clean (110) surface of molybdenum, surface Mo atom (bonded to 10 Mo, and to S of the adsorbate; level with the adsorbate-free surface's top heavy atom) beside reacted SF4 (split into S (on Mo) and 4 × F (on Mo)), coverage 0.89 per nm²
functional: r2SCAN+rVV10
remark: other products may be lower
shortest Mo-Mo bond distance: 2.61 Å
longest Mo–Mo bond length: 3.35 Å
Mo–S bond length to the adsorbate: 2.38 Å